First-principles data

formula	symmetry	method	result
CsBaP3	C2/m, #12	r2SCAN+rVV10	nearest neighbours (P–P) 2.24 Å; nearest neighbours (Ba–P) 3.14 Å; nearest neighbours (Cs–P) 3.49 Å
Hf2Zn2Ga	C2/m	r2SCAN	nearest neighbours (Zn–Ga) 2.43 Å; nearest neighbours (Hf–Zn) 2.74 Å